Calculated properties

Task: estimate the DD-PBE0 on HSE06 geometries result for Nb on Hf's site next to a vacancy of O in monoclinic HfO2 in P21/c (charge -2, spin 1/2, on the O site with 4 Hf at a mean 2.20 Å, about C1 symmetry, nucleus: O with 3 Hf at 2.12 to 2.15 Å and 1 Nb at 2.26 Å, 2.26 Å from the atom with the most spin).
Answer: isotropic part of the ¹⁷O hyperfine tensor -2.00 MHz, ¹⁷O anisotropic HFCC A_aniso (A∥ = A_iso + 2A_aniso) -3.85 MHz, oxygen-17 quadrupole coupling constant (QCC) -0.75 MHz and site spin magnetisation (Voronoi-cell integration) 0.045 electrons

Q: What does r²SCAN on HSE06 geometries give for the Y_Al–Y_Al center in α-aluminium oxide in R-3c (charge +2, spin 1, about C1 symmetry, nucleus: O with 4 Al at 1.88 to 2.02 Å, 2.46 Å from the atom with the most spin) (remark: in a test radical the isotropic part was over 25% off the all-electron value)?
A: The isotropic part of the ¹⁷O hyperfine tensor is -9.74 MHz and the ¹⁷O anisotropic HFCC A_aniso (A∥ = A_iso + 2A_aniso) is -10.8 MHz.